When amorphous indium zinc oxide (In:Zn = 1:5 in atomic ratio) with interstitial hydrogen is calculated with HISS (remark: a learned potential made the glass; the activation energy is too high, to judge by measurements), the standard deviation over samples of the long-range migration barrier from the deepest site (charge +1) is 0.18 eV. We ran HISS on an O vacancy in amorphous In-Zn oxide (In:Zn = 1:1) (remark: a learned potential made the glass; not checked against measurements) and found that its standard deviation over samples of the long-range migration barrier from the deepest site (charge +2) is 0.17 eV.